First-principles data

dissociation of adsorbed CH₃CCH₂N(CH₃)CH₃ into adsorbed CH₃CCHN(CH₃)CH₃ and H on the Al/Ni-terminated NiAl(110) surface
functional: optB88-vdW//rev-vdW-DF2
remark: not checked against measurements
surface reaction energy ΔE, each adsorbate in its own cell: -0.09 eV

aqueous cleavage of the Si-O bond of Si(OH)3-OAl(OH)3⁻ (a cluster model of a silicate of Al) by H3PO4, 3 additional explicit H₂O, etchant at 1 mol L⁻¹, associative reaction path
functional: ωB97M-V/SMD//B3LYP-D4
remark: this method missed its lab check; includes the metal's uptake of water; the metal may hold too few waters; forms with a further bridge, which can be much lower, were left out
G(reactant complex) − G(separated reactants) at 25 °C: -18.3 kJ/mol
Gibbs free energy change at 25 °C from the separated reactants to transition state 1 (Si-O bond-forming step): 50.6 kJ/mol
free-energy difference at 25 °C (first intermediate, an adduct, minus separated reactants): 38.2 kJ/mol
G_rel of the 2nd TS (H transfer, 25 °C, reference: reactants at infinite separation): 48.4 kJ/mol
free energy of intermediate 2 (an adduct) with respect to the isolated reactants at 25 °C: 41.6 kJ/mol
Gibbs free energy of TS3 (Si-O bond cleavage) relative to the separated reactants at 25 °C: 53.3 kJ/mol

SiClI₃ adsorbate on NbSi₂(101̄2), Si-terminated
functional: r2SCAN+rVV10//rev-vdW-DF2
remark: the same calculation in rev-vdW-DF2 missed its lab check
energy of adsorption (negative = exothermic): -0.80 eV
energy of formation from HCl(g), SiH₄(g), HI(g) and H₂(g): -3.66 eV

amorphous SiO₂ surface with an OH density of 4.1 nm⁻², inhibitor layer of trimethoxy(propyl)silane (bound by Si(nPr)(OMe)3 + H* → SiC5H13O2* + CH4O), A = 1.45 nm² per cell
functional: ωB97M-V//r2SCAN+rVV10
remark: r2SCAN+rVV10 missed its lab check on layers' densities and losses; one patch of a glass that a learned potential made; the slab has a lower form; this layer may not form
stepwise reaction energy per added molecule for a coverage increase from 0 to 0.7 molecules/nm²: -1.00 eV
stepwise reaction energy per added molecule for a coverage increase from 0.7 to 1.4 molecules/nm²: -0.89 eV
stepwise reaction energy per added molecule for a coverage increase from 1.4 to 2.1 molecules/nm²: -0.60 eV
stepwise reaction energy per added molecule for a coverage increase from 2.1 to 2.8 molecules/nm²: -0.67 eV
stepwise reaction energy per added molecule for a coverage increase from 2.8 to 3.4 molecules/nm²: 0.85 eV

reaction Ti(N(CH3)2)3* → Ti(N(CH3)2)2* + N(CH3)2* on N/Ti-terminated TiN(100)
functional: harmonic transition-state theory on rev-vdW-DF2
remark: this method missed its lab check on barriers
log10 of the forward rate constant in s⁻¹ at 200 °C: -3.1
log10 of the forward rate constant in s⁻¹ at 300 °C: -0.2
log10 of the forward rate constant in s⁻¹ at 400 °C: 1.8
log10 k_b (s⁻¹ per site, unit coverages) at 300 °C: 5.2

amorphous-phase InGaZnO₄, O atom (neighbours Ga at 1.89 Å (which has 4 O), Ga at 1.90 Å (4 O), In at 2.28 Å (6 O)), no defects, quench #5
functional: r2SCAN
remark: not checked against measurements; a learned potential made the glass
O 1s XPS binding energy shift (initial-state approximation) referenced to the mean of all O sites in the defect-free film: 0.25 eV

gas-phase dissociation GaMe2(NEtMe) → GaMe2 + NEtMe
functional: r2SCAN-D4//ωB97X-D3(BJ)
remark: not checked against measurements
bond dissociation energy (BDE) at 0 K: 3.15 eV

diamond cubic silicon (space group Fd3̄m), Fe_Si defect, charge 0, spin 2, about Cs symmetry, nucleus: Si with 4 Si at 2.34 to 2.36 Å, 3.87 Å from the atom with the most spin, mean of 2 alike
functional: r2SCAN on HSE06 geometries
Voronoi spin population of the atom: 0.026 electrons

an isolated pair of neutral Rb and Xe atoms, lowest electronic state found, relative to the separate atoms
functional: scalar-relativistic Hartree-Fock
remark: not checked against measurements
interaction energy at a separation of 0.7 Å: 1019.2 eV
interaction energy at a separation of 0.8 Å: 625.6 eV
interaction energy at a separation of 0.9 Å: 403.9 eV
interaction energy at a separation of 1 Å: 274.2 eV
interaction energy at a separation of 1.1 Å: 192.4 eV
interaction energy at a separation of 1.2 Å: 137.8 eV

alpha-aluminum oxide (space group R3̄c), Cr_Al defect, M_tot = 1 μ_B at q = +2, M_tot = 2 μ_B at q = +1
functional: HSE06
mass-weighted lattice relaxation ΔQ between the +2 and +1 charge states: 1.31 amu^½ Å
maximum displacement of any atom between the q = +2 and q = +1 geometries: 0.16 Å

HF-aided reaction of liquid water with SiH₂(SiH₃)-Cl (a cluster model of silicon after a halogen etch) that breaks the Si-Cl bond, 3 additional explicit H₂O, etchant at 1 mol L⁻¹, associative reaction path
functional: ωB97M-V/SMD//B3LYP-D4
remark: this method missed its lab check
electronic complexation energy (reactant complex minus separated reactants): -24.8 kJ/mol
ΔE_elec of the intermediate (adduct) vs. separated reactants: -34.2 kJ/mol
E_elec(TS2, Si–Cl breaking and H transfer) − E_elec(separated reactants): -21.8 kJ/mol
electronic energy of the post-reaction complex with respect to the separated reactants: -46.9 kJ/mol

perovskite CaTiO₃:La,Al (4 La_Ca + 4 Al_Ti per 8 f.u.), quasi-random site occupation (one cell), zero-stress geometry
functional: r2SCAN+rVV10
remark: not checked against measurements; the perovskite cell's tilts and polarity may come from its cation order
energy with respect to 0.5 CaTiO₃ + 0.5 LaAlO₃ in their perovskite phases: 82.5 meV per formula unit